Computed values

| Compound | Symmetry | Theory | Heat of formation [eV per atom] |
|---|---|---|---|
| Ba2AuSn3 | Fmmm | r²SCAN | -0.8 |